DFT results

Calculations on the (100) facet of Zr2CoGe (zirconium cobalt germanide) (No. 11) (10.1 Å slab) with HSE06 yield a density of states within about 0.2 eV of the Fermi level of 0.495 states/eV per atom.

With r2SCAN-L, we obtain for intermetallic Ti2InGa (No. 123) a density of states within about 0.2 eV of the Fermi level of 0.729 states/eV per atom and a mean Fermi velocity of 3.311 10⁵ m/s.